## Gd-doped polar orthorhombic Hf0.5Zr0.5O2 (Pca2₁) with Gd on 12.5% of cation sites and charge-compensating vacancies on 3.12% of O sites, ε_biax = +2%, (001) film, one Hf14Zr14Gd4O62 SQS, monodomain, axes: 1 long, 3 along P (P = 0 in fluorite)
LDA results
remark: not checked against measurements
d33,eff of a clamped film along the film normal: -4.29 pm/V

## Zn-Ti co-doped wurtzite AlN with 8.33% Zn and 8.33% Ti on the cation sites, (0001) film, biaxial strain ε = -1%, one Al40Zn4Ti4N48 quasirandom cell, no domain walls
PBEsol results
remark: the same calculation in r2SCAN+rVV10 missed its lab check
d33,eff of a clamped film along the film normal: 4.77 pm/V

## polar orthorhombic ZrO2 whose cation sites are 6.25% La and 3.12% Ge, with 1.56% of the O sites vacant to compensate, stress-free, one Zr29La2GeO63 SQS, monodomain, 1 = long axis, 3 = polarization direction with fluorite as the nonpolar reference
r2SCAN+rVV10 results
remark: not checked against measurements
d33,f (clamped film, along c): -3.01 pm/V

## polar orthorhombic (Pca21) Hf0.5Zr0.5O2 with Ga on 6.25% of the cation sites and compensating vacancies on 1.56% of the O sites, (111) film at +1% biaxial strain, one quasi-random Hf15Zr15Ga2O63 cell, single domain, axis 1 the long one and 3 along the polarization as counted from fluorite
r2SCAN+rVV10 results
remark: not checked against measurements
d33,eff of a clamped film along the film normal: -1.84 pm/V

## Zn-Si co-doped wurtzite AlN with 16.7% Zn and 16.7% Si on the cation sites, (0001) film, biaxial strain ε = -1%, one Al32Zn8Si8N48 quasirandom cell, no domain walls
r2SCAN+rVV10 results
remark: this method missed its lab check
d33,eff of a clamped film along the film normal: 2.49 pm/V

## La,Ta-codoped polar orthorhombic HfO2 (Pca2₁) with 12.5% La and 12.5% Ta on the cation sites, stress-free, one Hf24La4Ta4O64 SQS, monodomain, 1 = long axis, 3 = polarization direction with fluorite as the nonpolar reference
LDA results
remark: not checked against measurements
d33,f (clamped film, along c): -7.10 pm/V

## wurtzite AlN with 33.3% La on the cation sublattice, (0001) film, biaxial strain ε = -1%, one Al32La16N48 quasirandom cell, no domain walls
PBEsol results
remark: the same calculation in r2SCAN+rVV10 missed its lab check
d33,eff of a clamped film along the film normal: 4.76 pm/V

## wurtzite GaN with 50% Er on the cation sublattice, single-domain, fully relaxed Ga24Er24N48 supercell, one special quasi-random structure
PBEsol results
remark: the same calculation in r2SCAN+rVV10 missed its lab check
d33,f (clamped film, along c): 15.38 pm/V

## wurtzite ZnO with 25% Be on the cation sublattice, (0001) film, biaxial strain ε = 0%, one Zn36Be12O48 quasirandom cell, no domain walls
PBEsol results
remark: the same calculation in r2SCAN+rVV10 missed its lab check
d33,eff of a clamped film along the film normal: 4.33 pm/V

## wurtzite AlN with Zr on 6.25% of the cation sites and compensating vacancies on 2.08% of the cation sites, (0001) film at -3% biaxial strain, one quasi-random Al44Zr3N48 cell, single domain
r2SCAN results
remark: the same calculation in r2SCAN+rVV10 missed its lab check
d33,eff of a clamped film along the film normal: 4.96 pm/V

## wurtzite Al0.75Sc0.25N with Si on 6.25% of the cation sites and compensating vacancies on 2.08% of the cation sites, (0001) film at 0% biaxial strain, one quasi-random Al32Sc12Si3N48 cell, single domain
LDA results
remark: the same calculation in r2SCAN+rVV10 missed its lab check
d33,eff of a clamped film along the film normal: 11.14 pm/V

## wurtzite AlN with 8.33% Y on the cation sublattice, (0001) film, biaxial strain ε = +3%, one Al44Y4N48 quasirandom cell, no domain walls
r2SCAN results
remark: the same calculation in r2SCAN+rVV10 missed its lab check
d33,eff of a clamped film along the film normal: 8.71 pm/V

## Hf0.5Zr0.5O2:Sn (Pca2₁, Sn on 6.25% of cation sites), ε_biax = -2%, (001) film, one Hf15Zr15Sn2O64 SQS, monodomain, axes: 1 long, 3 along P (P = 0 in fluorite)
r2SCAN+rVV10 results
remark: not checked against measurements
d33,eff of a clamped film along the film normal: -2.43 pm/V

## Sr-doped polar orthorhombic HfO2 (Pca2₁) with Sr on 9.38% of cation sites and charge-compensating vacancies on 4.69% of O sites, stress-free, one Hf29Sr3O61 SQS, monodomain, 1 = long axis, 3 = polarization direction with fluorite as the nonpolar reference
r2SCAN results
remark: not checked against measurements; the polar phase is strongly distorted; functionals disagree widely
d33,f (clamped film, along c): -2.12 pm/V

## Be-doped polar orthorhombic HfO2 (Pca2₁) with Be on 3.12% of cation sites and charge-compensating vacancies on 1.56% of O sites, ε_biax = +2%, (111) film, one Hf31BeO63 SQS, monodomain, axes: 1 long, 3 along P (P = 0 in fluorite)
r2SCAN+rVV10 results
remark: not checked against measurements
d33,eff of a clamped film along the film normal: 0.00 pm/V

## wurtzite AlN with Zn on 8.33% of the cation sites and Hf on 8.33% of the cation sites, (0001) film at -2% biaxial strain, one quasi-random Al40Zn4Hf4N48 cell, single domain
PBEsol results
remark: the same calculation in r2SCAN+rVV10 missed its lab check
d33,eff of a clamped film along the film normal: 4.25 pm/V

## Al-doped polar orthorhombic ZrO2 (Pca2₁) with Al on 6.25% of cation sites and charge-compensating vacancies on 1.56% of O sites, ε_biax = -3%, (001) film, one Zr30Al2O63 SQS, monodomain, axes: 1 long, 3 along P (P = 0 in fluorite)
PBEsol results
remark: not checked against measurements; functionals disagree widely
d33,eff of a clamped film along the film normal: -0.36 pm/V

## wurtzite GaN with 16.7% Y on the cation sublattice, (0001) film, biaxial strain ε = -2%, one Ga40Y8N48 quasirandom cell, no domain walls
r2SCAN results
remark: the same calculation in r2SCAN+rVV10 missed its lab check
d33,eff of a clamped film along the film normal: 2.66 pm/V

## wurtzite GaN with Mg on 16.7% of the cation sites and Ti on 16.7% of the cation sites, (0001) film at 0% biaxial strain, one quasi-random Ga32Mg8Ti8N48 cell, single domain
r2SCAN+rVV10 results
remark: this method missed its lab check
d33,eff of a clamped film along the film normal: 3.96 pm/V

## polar orthorhombic (Pca21) ZrO2 with Ge on 6.25% of the cation sites, (111) film at -2% biaxial strain, one quasi-random Zr30Ge2O64 cell, single domain, axis 1 the long one and 3 along the polarization as counted from fluorite
r2SCAN results
remark: not checked against measurements
d33,eff of a clamped film along the film normal: -16.82 pm/V

## anion-doped polar o-Hf0.5Zr0.5O2 with 3.12% of the anion sites occupied by N and 1.56% of the O sites vacant as charge compensation, ε_biax = 0%, (001) film, one Hf16Zr16O61N2 SQS, monodomain, axes: 1 long, 3 along P (P = 0 in fluorite)
PBEsol results
remark: not checked against measurements
d33,eff of a clamped film along the film normal: -2.85 pm/V

## polar orthorhombic (Pca21) HfO2 with Mg on 3.12% of the cation sites and compensating vacancies on 1.56% of the O sites, (001) film at -2% biaxial strain, one quasi-random Hf31MgO63 cell, single domain, axis 1 the long one and 3 along the polarization as counted from fluorite
r2SCAN results
remark: not checked against measurements
d33,eff of a clamped film along the film normal: -1.12 pm/V

## wurtzite Al0.75Sc0.25N with Y on 16.7% of the cation sites, (0001) film at +1% biaxial strain, one quasi-random Al28Sc12Y8N48 cell, single domain
LDA results
remark: the same calculation in r2SCAN+rVV10 missed its lab check
d33,eff of a clamped film along the film normal: 19.50 pm/V

## wurtzite ZnO with 33.3% Mg on the cation sublattice, (0001) film, biaxial strain ε = +2%, one Zn32Mg16O48 quasirandom cell, no domain walls
r2SCAN+rVV10 results
remark: this method missed its lab check
d33,eff of a clamped film along the film normal: 12.85 pm/V

## Al-doped polar orthorhombic HfO2 (Pca2₁) with Al on 6.25% of cation sites and charge-compensating vacancies on 1.56% of O sites, ε_biax = +2%, (001) film, one Hf30Al2O63 SQS, monodomain, axes: 1 long, 3 along P (P = 0 in fluorite)
PBEsol results
remark: not checked against measurements
d33,eff of a clamped film along the film normal: -5.03 pm/V

## wurtzite AlN with 8.33% Gd on the cation sublattice, (0001) film, biaxial strain ε = -1%, one Al44Gd4N48 quasirandom cell, no domain walls
PBEsol results
remark: the same calculation in r2SCAN+rVV10 missed its lab check
d33,eff of a clamped film along the film normal: 4.54 pm/V

## Mg-Ti co-doped wurtzite Al0.67Sc0.33N with 8.33% Mg and 8.33% Ti on the cation sites, single-domain, fully relaxed Al24Sc16Ti4Mg4N48 supercell, one special quasi-random structure
r2SCAN+rVV10 results
remark: this method missed its lab check; functionals disagree widely
d33,f (clamped film, along c): 22.84 pm/V

## wurtzite AlN with Mg on 16.7% of the cation sites and Zr on 16.7% of the cation sites, (0001) film at +2% biaxial strain, one quasi-random Al32Mg8Zr8N48 cell, single domain
LDA results
remark: the same calculation in r2SCAN+rVV10 missed its lab check
d33,eff of a clamped film along the film normal: 20.40 pm/V

## wurtzite AlN with 33.3% Lu on the cation sublattice, (0001) film, biaxial strain ε = -3%, one Al32Lu16N48 quasirandom cell, no domain walls
LDA results
remark: the same calculation in r2SCAN+rVV10 missed its lab check
d33,eff of a clamped film along the film normal: 4.96 pm/V

## polar orthorhombic Hf0.5Zr0.5O2 whose cation sites are 6.25% Al and 6.25% Sc, with 3.12% of the O sites vacant to compensate, stress-free, one Hf14Zr14Al2Sc2O62 SQS, monodomain, 1 = long axis, 3 = polarization direction with fluorite as the nonpolar reference
LDA results
remark: not checked against measurements; a more distorted form of the stress-free polar phase is lower
d33,f (clamped film, along c): -5.20 pm/V

## polar orthorhombic (Pca21) Hf0.5Zr0.5O2, ε_biax = +2%, (011) film, one Hf16Zr16O64 SQS, monodomain, axes: 1 long, 3 along P (P = 0 in fluorite)
r2SCAN results
remark: not checked against measurements
d33,eff of a clamped film along the film normal: -3.19 pm/V

## Sc-doped polar orthorhombic HfO2 (Pca2₁) with Sc on 6.25% of cation sites and charge-compensating vacancies on 1.56% of O sites, ε_biax = -2%, (001) film, one Hf30Sc2O63 SQS, monodomain, axes: 1 long, 3 along P (P = 0 in fluorite)
PBEsol results
remark: not checked against measurements
d33,eff of a clamped film along the film normal: -1.49 pm/V